Computed values

At the PET-OMAD-S (machine-learned potential) level, a Sb-on-Mo substitution (SbMo) in NbMoS₂Se₂ (P3m1) (1 out of 4) (remark: doubtful: it includes the strain energy of another functional's geometry) shows a substitution energy of 4.36 eV. According to r2SCAN, the (11-20) surface of TaMoCN (P-6m2) (5.8 Å film) has a work function of 3.86 eV. According to BLYP, the (100) surface of BaCoFeAs2 (I-4m2) (3.9 Å film) (remark: doubtful) has a work function of 3.69 eV. At the MACE-MPA-0 (machine-learned potential) level, an As-on-S substitution (AsS) (site 2 of 3) in Cd₆S₅Se (P3̄m1) (1 out of 15) shows a substitution energy of 1.36 eV. According to r2SCAN+rVV10, a nanosheet of PtSnMoSe₆ (R3) (1-layer-thick film) (remark: doubtful) has an electron effective mass of 1.13 electron masses. According to PBE, NaAgCl₂ (Pmmn) has a volume of 22.8 Å³ per atom. According to r2SCAN, a neutral Co-site vacancy (VCo) in CoNiSi₄ (R3̄m) (24 atoms per supercell) has a mean outward shift of the defect site's first shell of neighbours of -0.036 Å and a largest shift of a host atom of 0.111 Å. According to PBE0@PBE, Ir₂Cl₃Br₃ (Pm) has a calculated widest gap near the Fermi level of 3.193 eV and a calculated gap between filled and empty levels of 3.193 eV. At the PET-OMat-S (machine-learned potential) level, a Ni₃Sn₂Bi₂(001) slab (C2/m) (15.6 Å thick film) shows a surface energy of 0.54 J/m². According to HSEsol, hexagonal CrSi₂ has a calculated widest gap near the Fermi level of 1.364 eV and a calculated gap between filled and empty levels of 1.364 eV. Experimentally, CrSi2 (P6422) has a band gap of 0.35 eV (C40 hexagonal, indirect). According to PBE, a TaNbC₂(100) slab (C2/m) (6.3 Å thick film) has a surface energy of 3.17 J/m². At the PBE level, a HfTiN₂(110) slab (P4/mmm) (4.4 Å thick film) (remark: doubtful: it includes the strain energy of another functional's geometry) shows a surface energy of 1.38 J/m². According to r2SCAN, Ge substituting for As in GaAlAsSb (Pmm2) (1 in 8) has a lattice constant a of 4.181 Å, a lattice constant b of 4.179 Å, a lattice constant c of 5.934 Å, a mean distance from the doped site to its 4 nearest neighbours of 2.468 Å and a change in volume per atom of 0.083 %. According to r2SCAN+D3(BJ)-ATM, a trirutile Li₂TiF₆(001) slab (9.1 Å thick film) has an electron affinity of 3.67 eV. According to PBEsol, a Ta₂C(112̄0) slab (R3̄m) (4.6 Å thick film) has a density of states within about 0.2 eV of the Fermi level of 0.774 states/eV per atom. According to PBEsol, an O-on-F substitution (OF) in alpha-quartz-type BeF₂ (16.7% O doping) has a net spin moment of the cell of 1 μB and a largest spin moment on one atom of 0.652 μB.